DFT results

- Na2LaCu2Te4 in C2/m: r2SCAN+rVV10 E_form -0.89 eV per atom
- Sn₃Zr₅ in P6₃/mcm, (112̄2)-oriented surface: r2SCAN+rVV10 surface energy 1.78 J/m²